DFT results

At the r²SCAN level, Ag2ZnSnS4 (space group I-4) shows a shear modulus G of 17 GPa and a Young's modulus E of 47 GPa.
According to r²SCAN, the (100) facet of CdZnO₂ (space group Pmc2₁) has a surface energy γ of 1.0 J m⁻².
At the r²SCAN level, Mg₄Ni₃Pt₉ (space group Pm3̄m) shows a formation energy per atom of -0.5 eV/atom.
According to r2SCAN+rVV10, the (010) facet of CuBS₂ (space group Pna2₁) has a surface energy γ of 0.5 J m⁻².
At the r²SCAN level, Mo₃OsPt₂ (space group P4/mmm) shows a V/N of 15 A^3/atom.
According to r2SCAN+rVV10, Na₄Ag₂Se (space group I4̄2d) has a formation energy per atom of -0.3 eV/atom.
At the HSEsol level, MgCdTe₂ (space group I4̄2d) shows a magnetic moment of 0.0 μB per atom.
At the HSE06, on the structure from r2SCAN+U, of the electrons alone, at long wavelengths level, CaNdNiTaO₆ (space group P2₁) shows a double refraction of 0.031 and a refractive index of 2.063.
At the r²SCAN level, the (403̄) facet of La₂BC (space group C2/m) shows a surface energy γ of 0.9 J m⁻².
At the r²SCAN level, the (100) facet of Ca₂LaRu₂O₇ (space group Cmc2₁) (remark: on (100), with the saddle 1.05 eV below the gas) shows a H₂O dissociation barrier starting from the gas-phase molecule at the r2SCAN level of 0.00 eV.
According to r2SCAN+U+rVV10, LuWO₄ (space group P2/c) has a V/N of 12 A^3/atom.
According to r²SCAN, the (010) facet of Zn₈FeGa₃O₉N₃ (space group P1) (remark: on the ZnO side of (010), O next to Zn, H to O) has a dissociation barrier of adsorbed H₂O (r2SCAN) of 0.02 eV, an E_ads(dissociated H₂O, adjacent fragments, r2SCAN) of -1.27 eV and a r²SCAN transition state energy for dissociative chemisorption of H₂O of -1.19 eV.
According to r2SCAN+U, Cu7HgW8O32 (space group C2) has a computed band gap of 1.7 eV.
According to r2SCAN, with faces that a learned potential relaxed and DFT didn't, MoB6O12 (space group R-3) has a 5 nm particle formation energy from slabs optimized with a machine learning potential rather than DFT of -2.320 eV/atom.
According to r²SCAN, the (011̄2) facet of LiTl₂In₃F₁₂ (space group R3̄m) (remark: perhaps lowered by a distortion) has a surface energy γ of 0.3 J m⁻².
At the r²SCAN level, ZrCoGaAl4 (space group P4/mmm) shows a V/N of 16 A^3/atom.
According to r²SCAN, Pr3VO7 (space group P63) has a V/N of 14 A^3/atom.
According to r²SCAN, Ti₂BO (space group Pmmm) has a V/N of 10 A^3/atom.
According to r²SCAN, SrSc8Mg23 (space group P4/mmm) has a formation energy per atom of 0.0 eV/atom.
According to r2SCAN+U, Mg₃Ni₄MnO₈ (space group I4/mmm) has a V/N of 9 A^3/atom.
According to r²SCAN, Ni2SbTe (space group P-6m2) has a magnetic moment of 0.0 μB per atom.
According to r2SCAN+U+rVV10, CuTcO₄ (space group Cmcm) has a shear modulus G of 22 GPa and a Young's modulus E of 58 GPa.
At the r²SCAN level, MnP-type PtSi shows a B0 of 189 GPa.
According to r²SCAN, K₂Mg₂BiSb (space group P4mm) has a magnetic moment of 0.0 μB per atom.